electron-attachment-induced fragmentation of vapor-phase SbO2F into SbO2⁻ and neutral F by ωB97M-V//ωB97X-D3(BJ) (remark: not checked against measurements) => thermodynamic threshold energy at 0 K 0.09 eV